DFT results

* H/Mo(100) with 20.2 H atoms nm⁻² adsorbed on the originally clean surface, simulation cell with a 0.79 nm² cross-section parallel to the surface: r²SCAN+rVV10 (remark: r2SCAN+rVV10's magnetism here may be an artefact) average Bader charge on added H atoms coordinated to 2 Mo -0.38 e, average H–Mo bond length of added H bonded to 2 Mo 1.852 angstrom
* F-43m ZnTe with [Cl_Te] = 1.1×10²¹ cm⁻³ (6.25% of Te sites), periodic impurity array (q = 0), undoped r2SCAN+rVV10 latt. params., w/o SOC: r2SCAN (remark: not checked against measurements) E(lowest split CBM level, doped) − E_CBM(undoped) -0.398 eV, Bloch spectral weight of the lowest-lying level of the split CB edge 83 %, ΔE of the second-lowest split CBM level (doped minus undoped) 0.635 eV, CB-edge spectral weight in the 2nd-lowest split level 11 %